Simulation summary

formula  case  theory  remark  result
CF2 on TiN(111) with the next N layer replaced by a full layer of O  adsorbed as the whole molecule, 1.08 per square nanometre  r2SCAN+rVV10  an idealized termination  shortest bond from adsorbate C to surface Ti 2.10 Å; shortest bond from adsorbate C to surface O 1.42 Å; largest change in C-F bond length on adsorption 0.027 Å
CH4 adsorption on clean P4_2/mnm TiO2(110)  adsorbed as the whole molecule, 0.87 per square nanometre  r2SCAN+rVV10  -  shortest bond from adsorbate C to surface Ti 3.02 Å; largest change in C-H bond length on adsorption 0.005 Å
Cp adsorbed on Si/Ti-terminated C54-TiSi2(131) (axes a < b < c)  -  rev-vdW-DF2  -  shortest bond from adsorbate C to surface Ti 2.38 Å; C-C bond length within the adsorbate 1.42 Å